Crystal; Symmetry; Case; Method; Remark; Result
trigonal Sn3Ge2Si; P3m1; aluminum substituting for tin (AlSn) (next to 3 Ge and 1 Sn), 1 in 12; PBE; -; "cell parameter a 4.321 angstrom; c lattice constant 10.62 angstrom; average distance from the dopant site to its 4 nearest neighbors 2.573 angstrom; volume change per atom -1.821 %"
tetragonal Ag2Y; I4/mmm; (100) face, 7.3 Å film; PBE; -; work function Φ 3.4 eV
rhombohedral Sn4As3; R-3m; (10-11) face, 10.6 Å film; PBEsol; -; work function Φ 4.5 eV
orthorhombic ordered W0.5Mo0.5S2; Pmmn; 2D sheet, 1 layer; PBE+D3(BJ); -; electron affinity χ 4.0 eV
orthorhombic Ti3CN2; Cmmm; -; r2SCAN; -; "cell parameter a 4.264 angstrom; lattice parameter b 12.81 angstrom; c lattice constant 4.270 angstrom; density 5.228 g/cc; average nearest-neighbor distance 2.126 angstrom; shortest interatomic distance 2.121 angstrom"
orthorhombic TiHf2N3; Immm; (001) face, 4.7 Å film; rev-vdW-DF2; doubtful: it includes the strain energy of another functional's geometry; surface energy γ 3.3 J/m^2
triclinic ReMnSb8; P1; -; MACE-MPA-0 (machine-learned potential); doubtful: the cell and its end members may not have kept one structure; energy of mixing ΔE_mix (reference states: ReSb4 and MnSb4, both in space group P-1) 7.124 meV atom⁻¹
trigonal NiCoFe; P3m1; zinc substituting for cobalt (ZnCo), 25% Zn; PBEsol; -; "cell parameter a 2.476 angstrom; c lattice constant 6.107 angstrom; average distance from the dopant site to its 12 nearest neighbors 2.492 angstrom; volume change per atom 1.851 %"
orthorhombic AgLiF2; Pmn2_1; (110) face, 8.5 Å film; WC; -; E_vac − E_VBM 6.4 eV
orthorhombic BiMg2Sb3O12; Cmm2; -; r2SCAN; -; electron effective mass m* 0.30 m₀
monoclinic hafnium germanate; P2/c; -; SCAN; doubtful; directional harmonic mean hole mass ⟨1/mh*⟩⁻¹ 2.565 m₀
monoclinic ordered Sn0.1Ge0.7Si0.2; Cm; arsenic substituting for germanium (AsGe) (site 4 of 7), 1 in 21; PBEsol; -; DOS near EF (about ±0.4 eV) 0.157 states/eV per atom